ZnNi₈Sc₃ (space group R3m); r2SCAN meta-GGA; ΔEf: -0.4 eV per atom
SrBaK₂I₆ (space group R3); r2SCAN+rVV10; ΔEf: -1.8 eV per atom
Cr₄GeSe₈ (space group R3̄m); r2SCAN meta-GGA; ΔEf: -0.6 eV per atom
Sc₃SbS (space group C2/c); r2SCAN meta-GGA; ΔEf: -1.3 eV per atom